First-principles data

We ran HSE06 hybrid DFT on a (001) slab of Co1 Fe2 Pt3 (#10) (13.0 Å thin film) and found that its work function Φ is 4.8 eV.
We ran MACE-MPA-0 (machine-learned potential) on a (110) slab of Co2 Ir1 Ti3 (#123) (8.3 Å thin film) and found that its surface formation energy is 1.7 J/m2.
When the (110) surface of TaRuCoZn (F-43m) (12.7 Å film) is calculated with r2SCAN+rVV10, the work function Φ is 4.7 eV.
When Ta2MoPt5 (Cmmm) is calculated with GGA-PBEsol, the density of states within about 0.4 eV of the Fermi energy is 0.580 states/eV per atom and the excess enthalpy over a mechanical mixture of Cmmm Mo3Pt5 and Cmmm Ta3Pt5 is -112.6 meV per atom.
We ran GGA-PBEsol on Al12 Nb1 Zr3 (#99) and found that its density of states within about 0.4 eV of the Fermi energy is 0.300 states/eV per atom.
When F3 In2 (#12) is calculated with GGA-PBEsol, the calculated direct gap E_g,dir is 1.810 eV.
We ran HSE06 hybrid DFT on a Zr_{Ti} center in Ti1 V1 (#129) (substituted fraction x = 1/16) and found that its density of states within about 0.4 eV of the Fermi energy is 0.925 states/eV per atom.
When ordered HfSe1.5Te0.5 (#10) is calculated with MN15 (remark: doubtful), the calculated largest spacing between adjacent energy levels near the Fermi level is 1.345 eV and the calculated ε(lowest unoccupied) − ε(highest occupied) is 1.345 eV.
When a neutral H interstitial in LaIrGe (P63/mmc) (24-atom cell) is calculated with r2SCAN meta-GGA, the maximum atomic displacement in the host lattice is 0.072 angstrom.
We ran r2SCAN meta-GGA on Sb substituting for S in Mg6SSe5 (C2/m) (1 in 4) and found that its a-axis lattice constant is 6.704 angstrom, its b is 11.53 angstrom, its lattice constant c is 6.705 angstrom, its average bond length at the dopant site (6 nearest neighbors) is 2.858 angstrom and its relative change in volume per atom is 2.046 %.
We ran HSEsol on the (010) surface of Zr2Ti3Ge4 (P21/c) (6.9 Å film) and found that its calculated bandgap energy is 0.0 eV.
We ran GGA-PBEsol on Ge1 Ni5 (#65) and found that its frequency of the lowest Γ-point optical mode (negative values denote imaginary frequencies) is 165.3 cm⁻¹.
When a (10-10) slab of Ni5 Si1 (#189) (3.7 Å thin film) is calculated with r2SCAN meta-GGA, the mean distance to the closest neighbouring atom is 2.332 angstrom, the slab thickness d between the centres of the outermost atoms is 2.303 angstrom and the minimum distance between any two atoms is 2.293 angstrom.
When a neutral P-on-Se antisite (6-fold site) in Zr5P2Se4 (C2/m) (33-atom cell) is calculated with r2SCAN+D3(BJ), the mean outward displacement of first-shell atoms from the defect site is -0.122 angstrom and the maximum atomic displacement in the host lattice is 0.134 angstrom.
When V substituting for Hf (next to 1 Hf, 12 Mn and 3 Nb) in Hf3NbMn8 (P3m1) (1 in 9) is calculated with GGA-PBEsol (remark: doubtful), the net spin magnetization integrated over the cell is 4.948 μ_B.
We ran HSE06 hybrid DFT on S2 Ti1 (#141) and found that its calculated ε(lowest unoccupied) − ε(highest occupied) is 0.090 eV.